First-principles data

compound; system; theory; remark; quadrupole coupling C_Q of ¹⁷O [MHz]
a-InGaZnO (In:Ga:Zn = 3:1:2); "O atom (bonded to 1 In, 1 Ga and 2 Zn; 2.91 Å from the defect) at an O vacancy holding two H (charge +2; as one H on metal and a hydroxyl; the missing O was bonded to 2 In and 1 Ga; nearest metals Ga at 1.8 Å, In at 2.2 Å, In at 2.4 Å, Ga at 3.4 Å and Zn at 3.5 Å)"; LAK on r2SCAN geometries; "such values missed their lab check; a learned potential made the glass"; -2.82